Computed values

Calculations on a Pt substitutional on Ga in zinc-blende GaP (space group F-43m, No. 216) (charge -2, spin 1/2, about Cs symmetry, nucleus: P with 3 Ga at 2.31 to 2.32 Å and 1 Pt at 2.33 Å, 2.33 Å from the atom with the most spin) with HSE (remark: the isotropic part lacks core polarization) yield an isotropic ³¹P hyperfine coupling a of -14.6 MHz and an axial ³¹P hyperfine coupling b (A∥ = a + 2b) of 4.67 MHz.